compound	system	theory	remark	internuclear distance of the fluorine-silicon bond [Å]	F–Al bond length to the adsorbate [Å]
(0001) surface of β-Si3N4 with 6.0 F/nm² and 6.0 NH/nm²	surface F atom (bonded to Si, and to Al of the adsorbate; level with the adsorbate-free surface's top heavy atom) beside intact adsorbed AlMe2(OiPr), coverage 0.67 per nm²	r²SCAN+rVV10	at best metastable, as a reacted form is lower	1.64	1.98